First-principles data

Formula; Case; Method; Remark; Result
first intermediate in the aqueous cleavage of the Si-F bond of Si(OH)F2-F by acid hydrolysis with H3O⁺; "3 further explicit waters, etchant at 1 mol/L, associative path; at this point: adduct"; ωB97M-V/SMD//B3LYP-D4; -; "bond order (Wiberg) of the Si–F linkage to the departing fragment 0.57; partial charge on the central Si from IAO population analysis 2.06 e; intrinsic atomic orbital (IAO) charge of the departing fluorine -0.62 e"
NH2/NH-terminated β-Si3N4(0001) (6.0 NH2 nm⁻², 6.0 NH nm⁻²); "band of the N-H stretch of hydrogen-bonded NH2 bonded to two Si (2 modes per cell) at the reacting site after the step N-MoF5* + N2H4 → N-MoF4(NHNH2)* + HF (earlier: MoF6 binds at N-H and loses F as HF; one surface proton had also moved), slab model with a cell area of 1.5 nm²"; rev-vdW-DF2; "such values missed their lab check in r2SCAN+rVV10; the product may have lower forms"; ω_harm (intensity-weighted mean) 2930 cm^-1